Relaxed structures from a DFT study of C substituting for Si at the coincidence interface of C54 TiSi2(001) with Ti-terminated TiN(111)

They can include metastable forms and reference structures, such as a clean host or a free molecule. Learned potentials proposed many of the starting structures, and made any amorphous part.

A periodic cell (CN57Si83Ti118), relaxed in r2SCAN with the first 59 atoms held:
259
Lattice="11.873 4.1324 0 2.3153 12.3972 0 -0.4881 -0.3071 22.7451" pbc="T T T"
N 1.489 0.721 18.71
N 5.993 2.881 18.668
N 3.136 3.07 18.7
N 7.623 5.269 18.695
N 4.684 5.479 18.718
N 9.222 7.666 18.739
N 3.45 8.088 18.72
N 10.833 10.036 18.676
N 7.937 10.29 18.726
N 2.166 10.709 18.737
N 12.441 12.46 18.709
N 9.554 12.662 18.678
N 6.671 12.865 18.701
N 11.152 15.067 18.676
N 10.489 5.062 18.759
N 1.853 5.725 18.753
N 12.097 7.457 18.769
N 6.315 7.886 18.763
N 5.061 10.464 18.775
Ti 6.109 4.567 19.762
Ti 10.93 11.698 19.77
Ti 0.026 -0.016 19.913
Ti 4.564 2.109 19.883
Ti 1.655 2.391 19.912
Ti 8.968 4.285 19.94
Ti 7.717 6.919 19.888
Ti 4.81 7.104 19.927
Ti 12.232 9.164 19.925
Ti 9.324 9.356 19.869
Ti 3.497 9.743 19.923
Ti 8.077 11.992 19.931
Ti 5.141 12.143 19.874
Ti 12.467 14.15 19.894
Ti 9.672 14.332 19.906
Ti 3.227 4.673 19.955
Ti 10.572 6.721 20.025
Ti 1.941 7.447 19.95
Ti 6.492 9.552 20.028
Si 1.203 1.204 22.134
Si 3.486 2.709 22.093
Si 8.522 5.519 22.101
Si 6.182 6.657 22.086
Si 1.659 9.376 22.079
Si 10.833 9.557 22.088
Si 8.543 10.79 22.101
Si 3.856 11.013 22.117
Si 8.488 13.602 22.071
Si 10.798 15.091 22.109
Si 3.765 5.577 22.229
Si 1.316 6.602 22.236
Ti 6.071 3.892 22.257
Ti 1.279 3.96 22.319
Ti 10.782 3.991 22.339
Ti 3.899 8.213 22.34
Ti 8.494 8.15 22.325
Ti 6.212 12.269 22.303
Ti 10.915 12.4 22.256
Si 10.831 6.714 22.496
Si 6.184 9.599 22.482
Ti 5.421 2.258 1.534
Ti 12.555 14.656 1.535
Si 3.076 3.666 1.635
Si 7.86 3.66 1.596
Si 5.365 4.999 1.61
Ti 7.801 6.387 1.625
Si 3.033 9.11 1.64
Ti 10.182 10.523 1.602
Si 3.066 11.896 1.627
Si 12.608 11.919 1.597
Si 5.347 13.271 1.604
Si 10.113 13.266 1.585
Ti 0.707 2.226 1.718
Si 10.127 5.03 1.692
Ti 3.048 6.386 1.686
Si 5.479 7.773 1.711
Si 10.174 7.78 1.725
Si 7.804 9.124 1.719
Si 12.499 9.125 1.678
Ti 5.395 10.543 1.709
Si 7.846 11.876 1.66
Si 10.209 11.938 3.743
Si 12.486 13.285 3.741
Si 0.654 0.835 3.822
Ti 3.073 2.252 3.775
Si 5.489 3.637 3.756
Si 10.236 3.638 3.773
Si 0.712 3.653 3.786
Si 3.036 4.992 3.794
Si 7.76 4.977 3.794
Ti 5.433 6.361 3.8
Ti 10.18 6.381 3.837
Si 3.085 7.78 3.794
Si 7.831 7.765 3.821
Si 5.398 9.126 3.818
Si 10.133 9.162 3.792
Ti 3.033 10.524 3.791
Ti 7.795 10.535 3.815
Ti 12.549 10.546 3.765
Si 5.45 11.945 3.812
Si 7.727 13.279 3.752
Ti 10.138 14.659 3.763
Si 4.313 1.587 5.948
Si 1.839 2.92 5.877
Si 6.588 2.933 5.947
Ti 4.248 4.313 5.928
Ti 9.01 4.326 5.945
Si 1.885 5.728 5.878
Si 4.213 7.075 5.905
Ti 1.854 8.491 5.895
Ti 11.355 8.451 5.882
Si 4.263 9.868 5.918
Si 9.01 9.861 5.938
Si 6.574 11.231 5.946
Si 11.323 11.227 5.875
Ti 4.215 12.583 5.946
Ti 8.979 12.604 5.88
Si 11.391 14.008 5.909
Si 13.668 15.35 5.949
Si 6.666 5.709 5.964
Si 11.423 5.693 5.961
Si 8.941 7.051 5.956
Ti 6.615 8.463 5.954
Si 1.88 1.602 8.028
Ti 1.875 4.315 7.977
Si 1.801 7.073 7.973
Si 11.287 7.108 8.025
Ti 4.218 8.467 8.018
Si 11.336 9.863 7.96
Si 8.972 11.223 8.011
Si 4.2 2.971 8.131
Si 4.236 5.747 8.055
Si 9.031 5.714 8.114
Si 6.524 7.08 8.114
Ti 8.971 8.452 8.095
Si 1.921 9.858 8.074
Si 6.689 9.889 8.052
Si 4.241 11.185 8.091
Ti 6.623 12.624 8.147
Ti 11.363 12.596 8.061
Si 9.038 13.939 8.057
Si 11.279 15.333 8.097
Ti 6.584 4.332 8.17
Ti 11.411 4.316 8.164
Si 12.452 9.065 9.931
Ti 5.496 2.143 10.132
Ti 0.545 2.276 10.114
Ti 2.88 6.335 10.097
Ti 10.179 10.482 10.102
Ti 5.694 10.761 10.15
Si 2.854 1.174 10.232
Ti 7.727 6.239 10.18
Si 5.432 8.04 10.241
Si 2.921 8.938 10.207
Ti 12.568 14.757 10.174
Si 7.823 3.534 10.325
Si 2.88 3.653 10.309
Si 10.111 7.849 10.332
Si 3.254 11.685 10.32
Si 10.172 13.154 10.285
Si 10.162 5.052 10.356
Si 5.148 5.252 10.368
Si 7.84 9.019 10.373
Si 12.461 12 10.357
C 6.694 12.752 10.878
Ti 8.023 11.977 12.348
Ti 12.171 9.112 12.396
Ti -0.078 0.018 12.544
Ti 4.44 2.113 12.519
Ti 8.987 4.323 12.521
Ti 6.187 4.496 12.526
Ti 3.293 4.788 12.528
Ti 10.589 6.67 12.508
Ti 4.852 7.08 12.5
Ti 1.975 7.428 12.515
Ti 6.431 9.487 12.521
Ti 3.587 9.858 12.459
Ti 10.922 11.739 12.534
Ti 5.181 12.165 12.492
Ti 9.698 14.368 12.485
Ti 1.646 2.39 12.556
Ti 9.328 9.324 12.562
Ti 7.733 6.97 12.657
Ti 12.554 14.088 12.668
N 2.986 1.409 13.732
N 0.12 1.662 13.729
N 4.626 3.811 13.692
N 1.728 4.068 13.666
N 9.108 5.998 13.748
N 6.227 6.196 13.724
N 3.339 6.444 13.717
N 10.725 8.375 13.701
N 4.938 8.806 13.689
N 2.113 9.054 13.712
N 12.342 10.777 13.665
N 9.432 10.999 13.688
N 6.571 11.205 13.668
N 3.663 11.459 13.719
N 11.039 13.388 13.73
N 8.17 13.589 13.668
N 7.509 3.59 13.75
N 7.832 8.628 13.759
N 12.675 15.78 13.753
Ti 1.486 0.705 14.941
Ti 5.978 2.872 14.912
Ti 3.109 3.101 14.939
Ti 4.733 5.484 14.933
Ti 1.839 5.701 14.907
Ti 12.104 7.457 14.923
Ti 3.454 8.106 14.932
Ti 10.849 10.057 14.903
Ti 7.949 10.271 14.931
Ti 5.061 10.484 14.919
Ti 12.452 12.443 14.943
Ti 9.561 12.659 14.907
Ti 6.682 12.862 14.917
Ti 10.48 5.057 14.96
Ti 7.603 5.267 14.953
Ti 9.222 7.679 14.969
Ti 6.33 7.885 14.965
Ti 2.2 10.702 14.958
Ti 11.175 15.053 14.961
N -0.007 -0.012 16.232
N 4.484 2.141 16.194
N 1.604 2.378 16.217
N 8.993 4.336 16.225
N 6.097 4.542 16.202
N 3.214 4.767 16.204
N 10.611 6.723 16.229
N 7.723 6.941 16.232
N 4.831 7.156 16.221
N 1.959 7.374 16.21
N 12.218 9.116 16.206
N 9.332 9.33 16.215
N 6.445 9.547 16.225
N 3.577 9.763 16.225
N 10.941 11.717 16.195
N 8.052 11.938 16.202
N 5.185 12.148 16.209
N 12.568 14.117 16.223
N 9.671 14.322 16.199
Ti 2.984 1.427 17.484
Ti 0.116 1.661 17.526
Ti 7.491 3.606 17.463
Ti 4.591 3.824 17.466
Ti 1.724 4.046 17.51
Ti 9.105 5.998 17.52
Ti 6.207 6.219 17.485
Ti 3.338 6.423 17.502
Ti 10.725 8.387 17.503
Ti 7.816 8.602 17.524
Ti 4.952 8.83 17.528
Ti 2.059 9.042 17.497
Ti 12.334 10.779 17.471
Ti 9.438 10.983 17.458
Ti 6.561 11.203 17.51
Ti 3.685 11.435 17.495
Ti 11.061 13.391 17.47
Ti 8.185 13.603 17.471
Ti 12.686 15.789 17.517

A periodic cell (CN57Si83Ti118), relaxed in r2SCAN with the first 59 atoms held:
259
Lattice="11.873 4.1324 0 2.3153 12.3972 0 -0.4881 -0.3071 22.7451" pbc="T T T"
N 1.489 0.721 18.71
N 5.993 2.881 18.668
N 3.136 3.07 18.7
N 7.623 5.269 18.695
N 4.684 5.479 18.718
N 9.222 7.666 18.739
N 3.45 8.088 18.72
N 10.833 10.036 18.676
N 7.937 10.29 18.726
N 2.166 10.709 18.737
N 12.441 12.46 18.709
N 9.554 12.662 18.678
N 6.671 12.865 18.701
N 11.152 15.067 18.676
N 10.489 5.062 18.759
N 1.853 5.725 18.753
N 12.097 7.457 18.769
N 6.315 7.886 18.763
N 5.061 10.464 18.775
Ti 6.109 4.567 19.762
Ti 10.93 11.698 19.77
Ti 0.026 -0.016 19.913
Ti 4.564 2.109 19.883
Ti 1.655 2.391 19.912
Ti 8.968 4.285 19.94
Ti 7.717 6.919 19.888
Ti 4.81 7.104 19.927
Ti 12.232 9.164 19.925
Ti 9.324 9.356 19.869
Ti 3.497 9.743 19.923
Ti 8.077 11.992 19.931
Ti 5.141 12.143 19.874
Ti 12.467 14.15 19.894
Ti 9.672 14.332 19.906
Ti 3.227 4.673 19.955
Ti 10.572 6.721 20.025
Ti 1.941 7.447 19.95
Ti 6.492 9.552 20.028
Si 1.203 1.204 22.134
Si 3.486 2.709 22.093
Si 8.522 5.519 22.101
Si 6.182 6.657 22.086
Si 1.659 9.376 22.079
Si 10.833 9.557 22.088
Si 8.543 10.79 22.101
Si 3.856 11.013 22.117
Si 8.488 13.602 22.071
Si 10.798 15.091 22.109
Si 3.765 5.577 22.229
Si 1.316 6.602 22.236
Ti 6.071 3.892 22.257
Ti 1.279 3.96 22.319
Ti 10.782 3.991 22.339
Ti 3.899 8.213 22.34
Ti 8.494 8.15 22.325
Ti 6.212 12.269 22.303
Ti 10.915 12.4 22.256
Si 10.831 6.714 22.496
Si 6.184 9.599 22.482
Ti 5.446 2.249 1.508
Ti 12.581 14.645 1.534
Si 3.103 3.666 1.618
Si 7.886 3.651 1.575
Si 5.393 5.002 1.589
Ti 7.832 6.382 1.611
Si 3.058 9.113 1.639
Ti 10.208 10.518 1.593
Si 3.091 11.895 1.617
Si 7.875 11.868 1.64
Si 12.633 11.911 1.597
Si 5.375 13.27 1.605
Si 10.138 13.252 1.585
Ti 0.732 2.226 1.713
Si 10.161 5.025 1.694
Ti 3.076 6.392 1.675
Si 5.516 7.776 1.681
Si 10.194 7.776 1.717
Si 7.83 9.125 1.714
Si 12.53 9.126 1.688
Ti 5.418 10.545 1.706
Si 5.585 3.618 3.683
Si 10.309 11.925 3.73
Si 7.814 13.269 3.716
Ti 10.244 14.642 3.735
Si 0.748 0.823 3.817
Ti 3.15 2.26 3.758
Si 0.807 3.642 3.79
Si 10.335 3.626 3.762
Si 3.091 4.998 3.767
Si 7.867 4.964 3.756
Ti 5.517 6.358 3.755
Ti 10.27 6.372 3.825
Si 3.151 7.791 3.774
Si 7.918 7.753 3.801
Si 5.469 9.12 3.8
Si 10.233 9.149 3.77
Ti 3.121 10.517 3.785
Ti 7.88 10.525 3.798
Ti 12.639 10.533 3.781
Si 5.518 11.944 3.808
Si 12.584 13.266 3.756
Ti 4.352 4.27 5.8
Ti 9.074 12.578 5.839
Si 4.417 1.589 5.859
Si 1.935 2.911 5.933
Si 6.7 2.911 5.872
Ti 9.107 4.302 5.918
Si 2.01 5.704 5.931
Si 6.745 5.669 5.875
Si 11.537 5.689 5.935
Si 4.308 7.079 5.855
Ti 1.96 8.434 5.935
Ti 6.696 8.428 5.917
Ti 11.463 8.458 5.857
Si 4.353 9.849 5.926
Si 9.12 9.801 5.888
Si 6.663 11.192 5.897
Si 11.432 11.193 5.905
Si 11.49 13.968 5.898
Si 13.78 15.318 5.949
Si 9.043 7.043 5.951
Ti 4.315 12.599 5.971
Si 4.481 5.647 7.788
Si 11.426 7.083 7.936
Si 9.184 11.166 7.934
Si 4.399 2.99 8.036
Ti 6.8 4.273 8.042
Si 6.717 7.017 8.005
Si 11.591 9.836 7.957
Si 6.795 9.864 8.022
Ti 6.711 12.617 7.966
Si 9.218 13.927 7.967
Ti 2.042 4.304 8.091
Ti 11.539 4.337 8.146
Si 9.216 5.7 8.068
Ti 4.417 8.423 8.052
Ti 9.132 8.458 8.11
Si 2.093 9.819 8.054
Si 4.303 11.191 8.097
Ti 11.549 12.562 8.077
Si 11.477 15.289 8.088
Si 2.043 1.597 8.197
Si 2.058 6.999 8.195
Si 8.023 11.886 9.858
Ti 5.721 2.216 10.053
Ti 0.578 2.73 10.13
Ti 4.028 6.081 10.099
Ti 7.755 6.055 10.089
Ti 10.419 10.409 10.112
Ti 5.6 10.572 10.144
Si 5.877 8.012 10.209
Ti 12.933 14.879 10.152
Si 8.003 3.465 10.268
Si 3.538 12.276 10.348
Si 3.244 3.396 10.367
Si 10.343 5.12 10.372
Si 1.561 5.263 10.444
Si 3.331 8.679 10.355
Si 7.962 9.461 10.43
Si 12.489 12.27 10.412
Si 10.195 13.085 10.358
Si 5.966 13.162 10.394
Si 9.813 7.817 10.459
C 6.009 6.381 11.115
Ti 6.099 4.641 12.377
Ti 1.97 7.343 12.431
Ti 8.053 11.953 12.368
Ti -0.086 0.013 12.533
Ti 4.431 2.183 12.503
Ti 1.61 2.364 12.545
Ti 8.978 4.339 12.494
Ti 10.552 6.68 12.538
Ti 12.124 9.075 12.55
Ti 3.539 9.85 12.54
Ti 9.659 14.386 12.5
Ti 3.172 4.785 12.582
Ti 7.653 7 12.578
Ti 4.797 7.199 12.601
Ti 9.315 9.322 12.629
Ti 6.429 9.551 12.593
Ti 10.936 11.728 12.572
Ti 5.136 12.155 12.572
Ti 12.531 14.063 12.615
N 2.973 1.428 13.732
N 0.094 1.651 13.736
N 7.457 3.64 13.685
N 4.591 3.848 13.674
N 1.686 4.041 13.714
N 9.06 6.008 13.73
N 3.308 6.44 13.745
N 2.067 9.027 13.698
N 12.325 10.773 13.693
N 9.414 11.018 13.711
N 6.559 11.229 13.71
N 3.642 11.467 13.745
N 11.015 13.398 13.727
N 8.156 13.62 13.669
N 12.644 15.776 13.731
N 6.187 6.222 13.786
N 10.681 8.354 13.756
N 7.808 8.623 13.786
N 4.915 8.858 13.75
Ti 5.956 2.913 14.88
Ti 3.079 3.097 14.947
Ti 7.585 5.271 14.933
Ti 4.694 5.486 14.943
Ti 10.824 10.053 14.948
Ti 12.43 12.445 14.941
Ti 9.54 12.671 14.914
Ti 6.672 12.891 14.916
Ti 11.156 15.059 14.941
Ti 1.468 0.703 14.955
Ti 10.459 5.05 14.952
Ti 1.805 5.71 14.951
Ti 12.08 7.449 14.96
Ti 9.198 7.675 14.981
Ti 6.31 7.907 14.995
Ti 3.419 8.114 14.956
Ti 7.927 10.293 14.954
Ti 5.037 10.498 14.962
Ti 2.17 10.719 14.954
N -0.025 -0.011 16.234
N 4.48 2.157 16.192
N 1.594 2.378 16.233
N 8.972 4.34 16.212
N 6.085 4.553 16.196
N 3.201 4.766 16.218
N 10.59 6.716 16.239
N 7.705 6.94 16.236
N 4.81 7.166 16.233
N 1.94 7.378 16.224
N 12.201 9.111 16.23
N 9.316 9.328 16.233
N 6.433 9.555 16.246
N 3.555 9.772 16.237
N 10.928 11.727 16.204
N 8.044 11.948 16.212
N 5.176 12.166 16.224
N 12.546 14.123 16.213
N 9.657 14.339 16.186
Ti 2.98 1.43 17.491
Ti 0.107 1.657 17.529
Ti 7.483 3.609 17.458
Ti 4.589 3.825 17.468
Ti 1.72 4.047 17.521
Ti 9.096 5.996 17.517
Ti 6.199 6.218 17.482
Ti 3.333 6.426 17.512
Ti 10.719 8.385 17.517
Ti 7.812 8.604 17.532
Ti 4.945 8.832 17.543
Ti 2.047 9.046 17.496
Ti 12.328 10.781 17.48
Ti 9.434 10.988 17.466
Ti 6.557 11.209 17.514
Ti 3.674 11.439 17.502
Ti 11.054 13.397 17.47
Ti 8.182 13.608 17.468
Ti 12.674 15.791 17.51

A periodic cell (CN57Si83Ti118), relaxed in r2SCAN with the first 59 atoms held:
259
Lattice="11.873 4.1324 0 2.3153 12.3972 0 -0.4881 -0.3071 22.7451" pbc="T T T"
N 1.489 0.721 18.71
N 5.993 2.881 18.668
N 3.136 3.07 18.7
N 7.623 5.269 18.695
N 4.684 5.479 18.718
N 9.222 7.666 18.739
N 3.45 8.088 18.72
N 10.833 10.036 18.676
N 7.937 10.29 18.726
N 2.166 10.709 18.737
N 12.441 12.46 18.709
N 9.554 12.662 18.678
N 6.671 12.865 18.701
N 11.152 15.067 18.676
N 10.489 5.062 18.759
N 1.853 5.725 18.753
N 12.097 7.457 18.769
N 6.315 7.886 18.763
N 5.061 10.464 18.775
Ti 6.109 4.567 19.762
Ti 10.93 11.698 19.77
Ti 0.026 -0.016 19.913
Ti 4.564 2.109 19.883
Ti 1.655 2.391 19.912
Ti 8.968 4.285 19.94
Ti 7.717 6.919 19.888
Ti 4.81 7.104 19.927
Ti 12.232 9.164 19.925
Ti 9.324 9.356 19.869
Ti 3.497 9.743 19.923
Ti 8.077 11.992 19.931
Ti 5.141 12.143 19.874
Ti 12.467 14.15 19.894
Ti 9.672 14.332 19.906
Ti 3.227 4.673 19.955
Ti 10.572 6.721 20.025
Ti 1.941 7.447 19.95
Ti 6.492 9.552 20.028
Si 1.203 1.204 22.134
Si 3.486 2.709 22.093
Si 8.522 5.519 22.101
Si 6.182 6.657 22.086
Si 1.659 9.376 22.079
Si 10.833 9.557 22.088
Si 8.543 10.79 22.101
Si 3.856 11.013 22.117
Si 8.488 13.602 22.071
Si 10.798 15.091 22.109
Si 3.765 5.577 22.229
Si 1.316 6.602 22.236
Ti 6.071 3.892 22.257
Ti 1.279 3.96 22.319
Ti 10.782 3.991 22.339
Ti 3.899 8.213 22.34
Ti 8.494 8.15 22.325
Ti 6.212 12.269 22.303
Ti 10.915 12.4 22.256
Si 10.831 6.714 22.496
Si 6.184 9.599 22.482
Ti 5.418 2.256 1.527
Ti 12.553 14.648 1.531
Si 3.075 3.663 1.629
Si 7.856 3.656 1.592
Si 5.36 4.999 1.605
Ti 7.798 6.38 1.617
Si 3.029 9.1 1.637
Ti 10.177 10.513 1.597
Si 3.061 11.892 1.626
Si 7.838 11.866 1.649
Si 12.603 11.911 1.592
Si 5.346 13.264 1.596
Si 10.11 13.257 1.578
Ti 0.705 2.219 1.716
Si 10.123 5.023 1.69
Ti 3.042 6.379 1.682
Si 5.476 7.762 1.707
Si 10.168 7.767 1.724
Si 7.8 9.112 1.713
Si 12.493 9.114 1.676
Ti 5.389 10.535 1.702
Si 5.47 3.63 3.746
Si 10.207 11.933 3.728
Si 7.72 13.273 3.726
Si 12.477 13.274 3.732
Ti 10.13 14.653 3.743
Si 0.643 0.822 3.823
Ti 3.053 2.247 3.757
Si 0.716 3.643 3.792
Si 10.234 3.629 3.768
Si 3.025 4.981 3.786
Si 7.756 4.97 3.781
Ti 5.422 6.354 3.802
Ti 10.18 6.367 3.84
Si 3.078 7.775 3.792
Si 7.826 7.751 3.813
Si 5.388 9.116 3.807
Si 10.138 9.149 3.781
Ti 3.025 10.515 3.781
Ti 7.794 10.523 3.798
Ti 12.544 10.539 3.754
Si 5.436 11.936 3.796
Si 4.312 1.606 5.869
Si 1.834 2.888 5.91
Si 6.591 2.951 5.913
Ti 4.231 4.327 5.929
Ti 9.004 4.32 5.929
Si 1.864 5.69 5.879
Si 4.186 7.059 5.918
Ti 6.596 8.423 5.933
Ti 11.346 8.432 5.876
Ti 1.839 8.471 5.892
Si 4.247 9.845 5.908
Si 9.007 9.818 5.906
Si 6.564 11.185 5.895
Si 11.323 11.206 5.869
Ti 4.216 12.576 5.942
Ti 8.975 12.601 5.855
Si 11.377 14.008 5.885
Si 6.658 5.68 5.951
Si 11.425 5.689 5.978
Si 8.929 7.034 5.953
Si 13.666 15.324 5.955
Si 11.427 9.831 7.928
Ti 1.835 4.26 8.013
Si 1.784 7.08 7.953
Ti 4.28 8.462 8.037
Si 6.683 9.859 8.012
Si 9.018 11.191 7.978
Ti 6.591 12.603 7.969
Ti 11.341 12.625 8.012
Si 9.025 13.962 7.993
Si 1.932 1.525 8.121
Si 4.189 2.927 8.055
Si 4.171 5.748 8.106
Si 9.034 5.701 8.094
Si 6.519 7.015 8.082
Si 11.3 7.121 8.063
Ti 8.973 8.451 8.076
Si 1.941 9.84 8.073
Si 4.205 11.164 8.072
Si 11.272 15.322 8.091
Ti 6.548 4.321 8.17
Ti 11.412 4.3 8.164
Si 7.821 11.926 9.93
Ti 0.583 2.271 10.132
Ti 5.548 2.257 10.09
Ti 2.367 6.038 10.114
Ti 10.438 10.493 10.109
Ti 5.517 10.555 10.125
Ti 7.77 6.261 10.169
Si 12.555 12.297 10.242
Ti 12.61 14.862 10.165
Si 7.849 3.572 10.315
Si 10.083 7.843 10.284
Si 5.8 7.989 10.252
Si 3.33 11.832 10.343
Si 10.053 13.091 10.328
Si 5.613 13.283 10.306
Si 2.92 3.407 10.35
Si 4.914 5.098 10.357
Si 10.172 5.102 10.351
Si 3.334 8.569 10.393
Si 7.94 9.272 10.365
C 12.327 10.683 11.105
Ti 4.817 7.108 12.443
Ti 12.221 9.138 12.443
Ti 8.109 11.932 12.398
Ti -0.088 0.028 12.541
Ti 4.445 2.144 12.518
Ti 8.994 4.332 12.517
Ti 6.186 4.52 12.492
Ti 3.278 4.77 12.531
Ti 10.599 6.692 12.484
Ti 1.947 7.387 12.513
Ti 6.444 9.516 12.535
Ti 3.563 9.845 12.527
Ti 5.143 12.135 12.537
Ti 9.696 14.371 12.496
Ti 1.645 2.377 12.584
Ti 7.727 6.98 12.647
Ti 9.35 9.313 12.584
Ti 11.002 11.721 12.552
Ti 12.561 14.08 12.661
N 2.989 1.407 13.732
N 0.115 1.665 13.737
N 7.506 3.603 13.735
N 4.628 3.819 13.688
N 1.74 4.052 13.695
N 9.107 6.005 13.739
N 6.215 6.212 13.691
N 3.334 6.437 13.713
N 10.732 8.377 13.71
N 4.938 8.807 13.687
N 2.103 9.044 13.729
N 9.457 10.998 13.698
N 6.575 11.213 13.675
N 3.656 11.47 13.74
N 11.046 13.395 13.739
N 8.18 13.596 13.673
N 7.836 8.632 13.753
N 12.348 10.76 13.79
N 12.67 15.779 13.754
Ti 5.983 2.877 14.905
Ti 3.113 3.089 14.947
Ti 7.598 5.272 14.942
Ti 4.742 5.491 14.916
Ti 1.855 5.687 14.942
Ti 12.097 7.46 14.93
Ti 3.451 8.104 14.942
Ti 10.832 10.047 14.944
Ti 7.937 10.275 14.934
Ti 5.066 10.484 14.932
Ti 9.566 12.661 14.91
Ti 6.68 12.87 14.912
Ti 1.489 0.699 14.955
Ti 10.479 5.063 14.956
Ti 9.221 7.676 14.968
Ti 6.327 7.885 14.96
Ti 2.197 10.717 14.964
Ti 12.457 12.458 14.966
Ti 11.173 15.064 14.959
N -0.011 -0.008 16.24
N 4.49 2.143 16.197
N 1.607 2.38 16.224
N 8.988 4.342 16.222
N 6.099 4.546 16.197
N 3.223 4.764 16.212
N 10.609 6.723 16.232
N 7.72 6.942 16.228
N 4.832 7.157 16.218
N 1.964 7.374 16.222
N 12.221 9.112 16.221
N 9.329 9.326 16.224
N 6.444 9.544 16.229
N 3.575 9.763 16.229
N 10.94 11.721 16.206
N 8.057 11.939 16.203
N 5.187 12.151 16.217
N 12.566 14.123 16.23
N 9.672 14.326 16.198
Ti 2.986 1.426 17.49
Ti 0.115 1.659 17.527
Ti 7.489 3.609 17.462
Ti 4.593 3.826 17.465
Ti 1.725 4.045 17.519
Ti 9.102 5.997 17.516
Ti 6.207 6.22 17.481
Ti 3.342 6.424 17.505
Ti 10.726 8.383 17.512
Ti 7.82 8.603 17.523
Ti 4.954 8.829 17.532
Ti 2.06 9.043 17.503
Ti 12.336 10.779 17.476
Ti 9.438 10.984 17.465
Ti 6.561 11.204 17.509
Ti 3.684 11.435 17.498
Ti 11.059 13.394 17.474
Ti 8.184 13.605 17.47
Ti 12.684 15.789 17.515
